DFT results

formula, symmetry, theory, average nearest-neighbor distance around Cd (CN = 10) [Å], average nearest-neighbor distance around Hg (CN = 10) [Å]
PdCdHgAl, "Pm, no. 6", PBEsol, 2.954, 2.963